model 2 of the a-SiO₂/a-InGaZnO₄ interface with a nearby O vacancy and added F, 3.2 Å into the amorphous InGaZnO4 from interface 1
functional: HSE06 hybrid DFT
remark: one site in one model; includes a wider rearrangement of the stack; not checked against measurements
energy to release F to an interstitial site 7.0 Å into amorphous InGaZnO₄, Fermi level at the CBM of amorphous InGaZnO₄: 2.69 eV